Simulation summary

Task: estimate the PW91 result for CdCoO3 (P4/mmm) (started as P4/mbm).
Answer: magnetization M 0.5 Bohr magnetons per atom